According to r2SCAN+rVV10, an unsupported 6-cation-layer slab model of the rutile (P42/mnm) TiO2 (110) surface (2×1 cell, bare, doped with 2 N for O and 1 O vacancy per 38 Å² cell, dopants in the outermost cation layer) (remark: this method missed its lab check) has a segregation energy relative to the middle of the film (negative if favorable) of -0.483 eV per N.

According to r2SCAN on r2SCAN+rVV10 geometries, a freestanding 6-cation-layer (100) slab cleaved from bulk C2/m β-Ga2O3 (indexed on a 12.2 × 3.0 × 5.8 Å cell, 2×1 cell, bare, doped with 2 N for O and 1 O vacancy per 35 Å² cell, dopants in the second cation layer) (remark: the same calculation in r2SCAN+rVV10 missed its lab check) has a segregation energy relative to the middle of the film (negative if favorable) of 0.379 eV per N.